PBEsol predicts that GaBAs₂ (space group P3m1, No. 156) has an atomic volume of 17.9 Å³/atom.